Simulation summary

Formula  Case  Theory  Shortest adsorbate–surface O–Hf distance [Å]  Largest Δr(O–O) upon adsorption [Å]
O2 on hydroxylated monoclinic HfO2(-111) with 2.3 terminal and 2.3 bridging OH per nm²  molecular adsorption, coverage 0.76 nm⁻²  r2SCAN+rVV10  2.65  -0.001